Calculated properties

formula, space group, experimental value, functional, compression modulus [GPa]
monoclinic Ni2Mo3Cl14, C2/m, -, r2SCAN+U+rVV10, 22
LiNi, P-6m2, -, DFT-PBEsol, 96
trigonal sulphur (S), P3221, S (Fddd): bulk modulus = 7.8 GPa (298 K), r2SCAN+D4, 17
orthorhombic CaMg(BO3)F, Pnma, -, DFT-r2SCAN, 113
V2SnC MAX phase, P63/mmc, -, DFT-PBEsol, 147
Bi2SnO6, P312, -, DFT-r2SCAN, 133
triclinic Na4MgWO6, P-1, -, r2SCAN+rVV10, 90
BaOsO3, P63/mmc, -, DFT-PBEsol, 143
o-hafnium dioxide, Pca21, "HfO2 (PbCl2 type, Pnma): bulk modulus = 340 GPa", DFT-r2SCAN, 222
orthorhombic AlSnF7, Imma, -, DFT-r2SCAN, 38
Sr3Ni8B8, P-1, -, DFT-r2SCAN, 107
monoclinic CdTh5Se4, C2/m, -, r2SCAN+rVV10, 97